formula  symmetry  system  method  remark  substitution energy [eV]
trigonal Ti₂Ru₃Ga  P-3m1  In on the Ga site, 1 out of 6  r²SCAN+SOC  -  1.10
monoclinic SrSnGeO₅  C2/c  Si on the Sn site, 1 out of 4  DFT-PBEsol  -  -2.46
Nb6IrSn  Pm-3  Sb substituting for Sn, 1 in 4  DFT-PBEsol  -  -0.08
tetragonal Co₂HfSi₂  I4/mmm  Cu on the Co site, 1 out of 10  DFT-PBEsol  -  1.19
trigonal SrSn₂  P-3m1  Zn on the Sn site, 1 out of 18  DFT-HSE06  doubtful  0.30
rhombohedral VNi₂Si₃  R3m  As on the Si site (site 2 of 3), 1 out of 12  GAM  doubtful: it includes the strain energy of another functional's geometry  1.30
CuTi2Te4  I41/amd  In substituting for Cu, 1 in 4  DFT-r2SCAN  -  -0.05
monoclinic CsAgTeS₃  P2₁/c  Sb on the S site (site 3 of 3), 1 out of 12  MACE-MPA-0 (machine-learned potential)  -  1.37
D03-ordered Fe₃Al  -  Li on the Fe site (next to 8 Fe), 1 out of 24  DFT-r2SCAN  -  0.98
orthorhombic Ca₂Pd₄Ge₃Si  C222  La on the Ca site, 1 out of 6  PET-OMat-S (machine-learned potential)  -  -0.88
hexagonal Ti  P6/mmm  substitutional Si atom (11-fold site), 1 out of 36  DFT-HSE06  -  -1.11
orthorhombic Cd₄SSe₂Te  Pma2  In on the Cd site (next to 1 S, 1 Se and 2 Te), 1 out of 16  DFT-PBEsol  -  0.72
θ-MnN  I4/mmm  Sb on the Mn site, 1 out of 16  DFT (LDA)  doubtful: it includes the strain energy of another functional's geometry  4.19
monoclinic CuMn₂Ge₂  P2/c  As on the Ge site (6-fold site), 1 out of 12  DFT-r2SCAN  doubtful  -0.17
YFe4As2  P42/mnm  Si substituting for As, 1 in 8  DFT-PBEsol  -  -0.23
trigonal V₄CP₂N  P-3m1  O on the N site, 1 out of 4  DFT (LDA)  doubtful: it includes the strain energy of another functional's geometry  -0.23
trigonal VSiC₂  P3m1  Bi on the Si site (site 2 of 3), 1 out of 12  DFT-HSE06  doubtful: it includes the strain energy of another functional's geometry  4.17
K2Ca2PAs  P4mm  Si substituting for As, 1 in 4  PET-OMat-S+D3(BJ) (machine-learned potential)  -  2.73
tetragonal Au₉CuIn₂  P4/mmm  Ag on the Au site (site 4 of 4), 1 out of 18  DFT-HSE06  -  -0.02
hexagonal La2O3  P-3m1  Sc substituting for La, 1 in 18  SevenNet-0+D3(BJ) (machine-learned potential)  -  0.33
rock-salt SnTe  Fm-3m  Bi substituting for Te, 1 in 16  PET-MAD-S 1.6 (machine-learned potential)  -  0.94
Fe4Pt  I4/m  Ga substituting for Pt, 1 in 5  DFT-r2SCAN  -  0.43
monoclinic HgSbTeI  Cm  In on the Hg site, 1 out of 6  DFT-PBEsol  doubtful  0.41
SrInP  P3m1  Zn substituting for In, 1 in 9  mBEEF  doubtful: it includes the strain energy of another functional's geometry  0.67
monoclinic ScMn₄Al₈  C2/m  Tl on the Al site (12-fold site), 1 out of 16  r²SCAN+SOC  -  2.31
tetragonal Ga₅Al₂PAs₆  I-4m2  Sn on the As site (site 2 of 3), 1 out of 12  DFT-HSE06  doubtful: the cell isn't fully relaxed  1.95
tetragonal LaZn₂Al₂  I4/mmm  Ga on the Al site, 1 out of 10  PET-OMat-S (machine-learned potential)  -  -0.08
gamma-GaSe  R3m  Ti on the Se site (site 1 of 2), 1 out of 14  r²SCAN+rVV10  -  3.53
L12 Pt3In  Pm-3m  Nb substituting for In, 1 in 8  DFT-HSE06  doubtful  -2.04
Zr2GaC  R3m  Ge substituting for Ga, 1 in 7  DFT-r2SCAN  -  -0.41
monoclinic KTlTe₅  Cm  Si on the Tl site, 1 out of 4  r²SCAN+rVV10  -  1.75
tetragonal SrTiO3  I4/mcm  Rh substituting for Sr, 1 in 8  PET-OMat-S (machine-learned potential)  -  8.74